Computed values

evGW@r²SCAN predicts that HfSi5C6 (R3) has a calculated band gap Eg of 2.34 eV. HSE06 predicts that GePtO₄ (#10) has a calculated band gap Eg of 1.49 eV. evGW@r²SCAN predicts that BaLi₄As₂ (#166) has a calculated smallest valence-to-conduction band gap at the same k-point of 2.078 eV. r²SCANh predicts that Ag₂CaTe₂ (#164) has a calculated smallest valence-to-conduction band gap at the same k-point of 1.967 eV. r²SCAN+D4 gives InAlGaBP₄ (#6) (remark: doubtful: it includes the strain energy of another functional's geometry) an E_mix (ref. GaAl₂BP₄ and GaIn₂BP₄, both Amm2) of 13.84 meV atom⁻¹. r²SCAN+D3(BJ) predicts that RbSnAs (P3m1) has a calculated band gap Eg of 0.52 eV. SevenNet-0 (machine-learned potential) gives Sc2Se3 (Pnma) (+1.5% biaxial strain in the (001) plane) a min. optical phonon freq. at Γ (imag. as negative) of 37.01 cm-1. r2SCAN gives Al₆ZnAg₃ (#164) (remark: doubtful) a density of states N(E) averaged over approximately EF ± 0.2 eV of 0.279 states/eV per atom.